DFT results

TASK on r2SCAN geometries predicts that InGaZnO$_{4}$:Ti (R3m, 25% substitution on the Ga site, [Ti] = 3.1×10²¹ cm⁻³) (gallium and zinc occupying different crystal layers, neutral dopant superlattice, r2SCAN cell parameters of the undoped host, SOC excluded) (remark: not checked against measurements; dopant states pin the Fermi level, so the carrier count is an estimate) has a mean energy of the second-lowest majority-spin Ti d level in the conduction band (above the valence band edge) of 4.76 eV, a bottom of the second-lowest majority-spin Ti d level in the conduction band (above the valence band edge) of 4.15 eV, a top of the second-lowest majority-spin Ti d level in the conduction band (above the valence band edge) of 5.10 eV, a filling of the second-lowest majority-spin Ti d level in the conduction band of 1 % and a share on Ti of the second-lowest majority-spin Ti d level in the conduction band of 74 %.